Computed values

SrCa7Ti8O24 (space group I-4m2); DFT-HSE06; formation energy from the elements: -3.26 eV per atom
ThRu3C (space group Pm-3m); r2SCAN+rVV10; formation energy from the elements: -0.31 eV per atom
Sr17Cu18AuP18 (space group C2); DFT-HSE06; formation energy from the elements: -0.87 eV per atom
NbNi12Sn3 (space group P4/mmm); DFT-r2SCAN; formation energy from the elements: -0.17 eV per atom
Ti2SnO5 (space group Pmmn); DFT-r2SCAN; formation energy from the elements: -2.72 eV per atom
Sc31IrAg32 (space group Im-3m); DFT-r2SCAN; formation energy from the elements: -0.27 eV per atom
Sc2SiTe (space group I4_1/amd); r2SCAN+rVV10; formation energy from the elements: -1.03 eV per atom
Y2CS (space group P63/mmc); DFT-r2SCAN; formation energy from the elements: -1.51 eV per atom
Sc35InSb18P18 (space group P3m1); DFT-r2SCAN; formation energy from the elements: -1.34 eV per atom
CoZnSb2 (space group P-3m1); DFT-r2SCAN; formation energy from the elements: -0.04 eV per atom
SrSnGeO5 (space group P-1); r2SCAN+rVV10; formation energy from the elements: -2.36 eV per atom
magnesium hafnate (MgHfO3) (space group R-3); r2SCAN+rVV10; formation energy from the elements: -3.49 eV per atom
Ca2LaGe4 (space group Immm); DFT-r2SCAN; formation energy from the elements: -0.73 eV per atom
Sr2Sb2O5 (space group P21/m); DFT-HSE06; formation energy from the elements: -2.15 eV per atom
pyrochlore cadmium pyroantimonate; r2SCAN+rVV10; formation energy from the elements: -1.61 eV per atom
SrZn7O8 (space group Cm); DFT-HSE06; formation energy from the elements: -1.62 eV per atom
AgCuZnSiTe4 (space group I-4); DFT-r2SCAN; formation energy from the elements: -0.24 eV per atom
SmZnPO (space group R-3m); r2SCAN+rVV10; formation energy from the elements: -2.09 eV per atom
Zr11Co4Al9 (space group Cmmm); DFT-r2SCAN; formation energy from the elements: -0.48 eV per atom
Ag3BiTe3 (space group R-3); DFT-r2SCAN; formation energy from the elements: -0.13 eV per atom
ZnGa2SiN4 (space group I-42m); DFT-r2SCAN; formation energy from the elements: -0.80 eV per atom
LaCoRuGe2 (space group I-4m2); DFT-r2SCAN; formation energy from the elements: -0.61 eV per atom
K2Ga4O7 (space group C2/c); r2SCAN+rVV10; formation energy from the elements: -2.02 eV per atom
MgCd2ZnTe4 (space group I-4); r2SCANh; formation energy from the elements: -0.73 eV per atom
CaGa2O4 (space group Pna21); DFT-HSE06; formation energy from the elements: -2.32 eV per atom
KMgSb (space group P4/nmm); r2SCAN+rVV10; formation energy from the elements: -0.74 eV per atom
Tl2CdCl8 (space group C2/m); r2SCAN+rVV10; formation energy from the elements: -1.06 eV per atom
L12 titanium trialuminide; DFT-PBEsol; formation energy from the elements: -0.37 eV per atom [lab value: TiAl3 (DO22, I4/mmm): formation enthalpy -146.4 kJ/mol (298 K)]
FeCo2Al8 (space group Immm); DFT-r2SCAN; formation energy from the elements: -0.28 eV per atom
K2MnO3 (space group Cmcm); DFT-r2SCAN; formation energy from the elements: -1.91 eV per atom
Li5Ni3Mn2O10 (space group P1); r2SCAN+U; formation energy from the elements: -1.85 eV per atom
BaPr2CuO5 (space group P4/mbm); r2SCAN+rVV10; formation energy from the elements: -2.89 eV per atom